Calculated properties

compound, space group, system, theory, maximum atom-resolved spin moment [Bohr magnetons]
Ca1 O8 V3(110), "C2/m, #12", 9.3-Å-thick slab, r2SCAN+rVV10, 0.622